Calculated properties

Cu1 O4 V2 [#227] by DFT-r2SCAN → density 5.29 g/cm³, cohesive energy 5.68 eV/atom, states at Fermi level 0.58 per eV per atom
Li4 O8 Pd3 [#166] by DFT-r2SCAN → density 5.45 g/cm³, energy above competing phases 135 meV/atom, cohesive energy 3.87 eV/atom